DFT results

cubic CoIn (space group Pm-3m, #221) (with the lattice vectors of RhIn) was studied in HSE06, where its calculated band-gap energy equals 0.00 eV.
Within PBEsol, HfTi3Sn2C6 (space group P3m1) is found to have a calculated band-gap energy of 0.91 eV.